Calculated properties

Within an independent-particle absorption spectrum (r²SCAN+rVV10, shifted to HSE06's gap), AuRbBr3 (C2/m) is found to have a calculated absorption onset relative to the band gap of 0.09 eV.
Within PBEsol, from the optical spectrum, HgCaLi (P-6m2) (wavelength: 633, thickness: 10) is found to have an intraband plasma frequency of 5.28 eV.
Within PBEsol, for the best-conducting or the mean polarisation, Al3Cu6Sr2Ba (P-3m1) (wavelength: 555, thickness: 10) (remark: above a zero of ε1 at 2.97 eV that is too damped to count) is found to have an Epl of the lowest plasmon mode (best-conducting or average polarization) of 10.50 eV.
RuBa2H6 (Fm-3m) was studied in r²SCAN+rVV10, where its mass density equals 4.98 g/cm3, its energy relative to the most stable decomposition products equals -185 meV/atom and its cohesive energy (E_coh) equals 3.47 eV/atom.
Within r2SCAN, CaZn2P2 (P-3m1) is found to have an ε∞ of 9.65, a lowest Γ-point optical vibrational wavenumber of 92 cm^-1 and a highest zone-centre phonon wavenumber with the longitudinal-optical (LO) correction of 342 cm^-1.
Bi2PbCs2Te5 (R3m) was studied in r²SCAN+rVV10, where its heat of formation equals -0.69 eV/atom.
Within r²SCAN with independent particles and HSE06's gap, AgBaP (P6_3/mmc) (gap: HSE06, wavelength: 589, thickness: 500) is found to have a high-frequency dielectric constant ε∞ in the independent-particle approximation of 10.33.
SnMgY (I4/mmm) was studied in r2SCAN, where its solar absorptivity of a planar surface equals 51 %, its plasmonic quality factor −ε1/ε2 at 532 nm equals 0.00, its reflectance at 532 nm equals 47 %, its T_vis (daylight, 10 nm thick film) equals 28 % and its difference in %R between polarizations (λ = 532 nm) equals 1 points.